Calculations on the PBr2 + H⁻ channel of DEA to gaseous PHBr2 with B2GP-PLYP-D3(BJ)//ωB97X-D3(BJ) (remark: not checked against measurements) yield a thermochemical threshold energy at 0 K of 2.44 eV.
With ωB97M-V//ωB97X-D3(BJ), we obtain for electron-impact cracking of CF3OCF=CF2 gas to CF3OCCF2⁺ + F + 2e⁻ (parent molecule: perfluoro(methyl vinyl ether)) a thermochemical threshold energy at 0 K of 14.14 eV.
Calculations on dissociative electron attachment to gas-phase MgF(NH2) producing MgF⁻ and NH2 with r2SCAN-D4//ωB97X-D3(BJ) (remark: not checked against measurements) yield a thermochemical threshold energy at 0 K of 2.07 eV.
Calculations on the gas-phase ion-pair formation e⁻ + Ni(CO)(PF3) → Ni(CO)⁺ + PF3⁻ + e⁻ with PBE0-D3(BJ)//ωB97X-D3(BJ) (remark: not checked against measurements; the double hybrid and the other functionals disagree) yield a thermochemical threshold energy at 0 K of 9.18 eV.